When a C atom (in a molecule with no bond to the surface; bonded to 3 H and C) of intact adsorbed MeCHO on amorphous SiO2 with 4.1 OH per nm² (coverage 0.69 per nm²) is calculated with HSE06 ΔSCF on r2SCAN+rVV10 geometries (remark: its lab check passed, but had no case like this; one small patch, and a learned potential made the glass; the surface is metastable, as it has a lower form; at best metastable, as a reacted form is lower), the core-level C 1s binding energy (from the vacuum level of the adsorbate-free surface, calibrated to one measured line) is 291.33 eV.